First-principles data

When Sn3S5Se (#156) is calculated with DFT (PBEsol), the hole mass (harmonic mean over directions) is 0.544 m_e.
When Co2Ni6Si3Ge (P3m1) (at 5 GPa) is calculated with DFT (PBEsol), the calculated band gap is 0.00 eV.
When Ti2Ta2Ru5Ni (P4mm) (-3.6% uniaxial strain along [100], other dimensions held) is calculated with DFT (PBEsol), the magnetic moment is 0.05 μB per atom.
We ran DFT-LDA on α-cobalt (#194) (at 15 GPa) and found that its density of states within about 0.2 eV of the Fermi level is 0.948 states/eV per atom, its spin polarisation near the Fermi level is -35.62 % and its largest spin moment on one atom is 1.532 μB. When Co (P63/mmc) at ambient pressure is measured, the ordered moment is 1.72 μB (for Co, 0 K, neutron diffraction).
We ran PET-OMAD-S (machine-learned potential) on TaW2MoP4 (#8) and found that its volume is 14.5 Å³ per atom.
We ran DFT-LDA on ZrV4Nb3N8 (R3m) (at 10 GPa) and found that its lattice constant a is 2.965 Å, its lattice constant c is 57.95 Å, its density is 7.744 g/cm³, its mean distance to the nearest neighbour is 2.069 Å and its mean distance from the V site to its 6 nearest neighbours is 2.034 Å.
We ran HSE06@PBE on ordered Ga0.75Al0.25P (#115) and found that its calculated smallest direct gap is 2.273 eV.
When AgAl (#6) (biaxially strained by +3% in the (001) plane) is calculated with DFT (PBEsol), the calculated band gap is 0.00 eV.
We ran PBE+D3(BJ) on GeSiO4 (Cmmm) (+2% uniaxial strain along [001]) and found that its volume is 8.8 Å³ per atom.
We ran DFT-LDA on AgInSe2 (I41/amd) and found that its density of states within about 0.2 eV of the Fermi level is 0.261 states/eV per atom and its energy relative to the I-42d structure is 2.54 meV/atom.
We ran r2SCAN meta-GGA on Ti3VWC5 (#160) and found that its lattice constant a is 3.036 Å, its lattice constant c is 37.35 Å, its density is 7.328 g/cm³ and its mean distance to the nearest neighbour is 2.140 Å.
We ran SevenNet-0+D3(BJ) (machine-learned potential) on AsNbO4 (#31) and found that its volume is 14.3 Å³ per atom.
When Ba2FeVO6 (Pmm2) is calculated with DFT (PBEsol), the lattice constant a is 3.847 Å, the lattice constant b is 8.044 Å, the lattice constant c is 3.958 Å, the density is 6.473 g/cm³, the mean distance to the nearest neighbour is 2.031 Å and the shortest distance from V to its first shell of neighbours is 1.714 Å.
When ordered Mg0.5Zn0.5O (#166) (biaxially strained by -1% in the (0001) plane) is calculated with CHGNet 0.3.0 (machine-learned potential), the energy relative to the unstrained cell is 1.780 meV/atom and the mean in-plane stress, positive in tension is -2.880 GPa.
When Hf2ZrNb2N5 (#166) (biaxially strained by +2% in the (0001) plane) is calculated with DFT (PBE), the lattice constant a is 3.238 Å, the lattice constant c is 38.32 Å, the density is 10.08 g/cm³, the mean distance to the nearest neighbour is 2.251 Å, the shortest distance from N to its first shell of neighbours is 2.224 Å and the longest distance from N to its first shell of neighbours is 2.326 Å.
When PTaC2 (#160) is calculated with PBE+D3(BJ), the density of states within about 0.2 eV of the Fermi level is 0.724 states/eV per atom and the mean Fermi velocity is 2.480 10⁵ m/s.
We ran DFT (PBEsol) on Al3PAs2 (Imm2) (at 6 GPa) (remark: without LO-TO splitting) and found that its highest zone-center phonon is 457 cm⁻¹.
We ran DFT-LDA on lanthanum lutetium oxide (#156) (remark: without LO-TO splitting) and found that its highest zone-center phonon is 542 cm⁻¹.
We ran HSE06 hybrid DFT on ordered KTa0.5Nb0.5O3 (#225) and found that its calculated band gap is 3.17 eV. In the lab, KTa0.5Nb0.5O3 (alloy) shows a band gap of 3.6 eV.
We ran PET-OMat-S (machine-learned potential) on Ti3Ru5RhAl3 (P4mm) (+4.5% uniaxial strain along [100]) and found that its volume is 14.4 Å³ per atom.
We ran DFT (PBEsol) on Ni2Cu3Al3 (#99) (at 10 GPa) and found that its volume is 11.5 Å³ per atom.
When a 2D sheet of In2SbCl is calculated with r2SCAN meta-GGA (remark: doubtful), the hole mass (harmonic mean over directions) is 2.401 m_e.
We ran GLLB-SC on ordered Hf0.5Ti0.5GeO4 (#25) and found that its calculated smallest direct gap is 4.154 eV.
We ran DFT (PBEsol) on La3YO6 (#8) (biaxially strained by +1% in the (001) plane) and found that its volume is 15.5 Å³ per atom.